DFT results

When CHf$_{3}$N$_{3}$Ti in R3m, no. 160 is calculated with BLYP, the density of states within about 0.4 eV of the Fermi energy is 0.308 states/eV per atom.